The (100) surface of NbCuGa2 in P4/mmm (ending in NbGa over CuGa and, on the other side, ending in CuGa over NbGa) was studied in r2SCAN, where its mean surface energy equals 1.76 J/m² and its mean tensile surface stress averaged over directions equals 2.6 N/m.
Within r2SCAN, a WZn3N4(110) slab in Pmn2_1, No. 31 (outermost layer Zn, subsurface N and Zn) is found to have a surface energy of 1.04 J/m2.
Within r2SCAN, a ZnGeAsP(001) slab in I2_12_12_1, No. 24 (outermost layer a half layer of As, subsurface ZnGe, from the bulk band edges) is found to have an ionization energy of 5.27 eV.
Within HSE06, hydrogen in an interstitial position in SrO3 in Aea2, No. 41 is found to have a transition level above valence band (0/-1) of 0.90 eV and a transition level below conduction band (0/-1) of 3.59 eV.
The random-alloy phase of NiMnxCu1−xF6 (x = 0.75) in R-3, No. 148 was studied in r²SCAN+U, where its energy of formation equals -2.27 eV/atom.
Pb on S's site in galena (PbS) in Fm-3m (in the growth that favours it most) was studied in r²SCAN+rVV10 with HSE06 band edges (remark: further charges may be stable), where its formation energy with Fermi level at valence band top (charge +4) equals 0.90 eV, its formation energy with Fermi level at valence band top (charge +3) equals 1.47 eV, its formation energy with Fermi level at valence band top (charge +2) equals 1.69 eV, its formation energy with Fermi level at valence band top (charge +1) equals 1.91 eV, its formation energy with Fermi level at valence band top (charge 0) equals 2.18 eV and its formation energy with Fermi level at valence band top (charge -1) equals 2.64 eV.
A selenium antisite on the aluminum site in chalcopyrite silver aluminum diselenide was studied in HSE06, where its transition level above valence band (+1/0) equals 0.76 eV, its transition level below conduction band (+1/0) equals 1.54 eV, its transition level above valence band (0/-1) equals 1.13 eV, its transition level below conduction band (0/-1) equals 1.18 eV, its transition level above valence band (-1/-3) equals 2.27 eV and its transition level below conduction band (-1/-3) equals 0.03 eV.
Within HSE06, a defect pair of a carbon atom occupying an oxygen lattice site and a magnesium atom occupying a gallium lattice site in monoclinic gallia (remark: the host may rearrange around C_O–Mg_Ga(+3)) is found to have a transition level above valence band (+3/+2) of 2.37 eV and a transition level below conduction band (+3/+2) of 1.81 eV.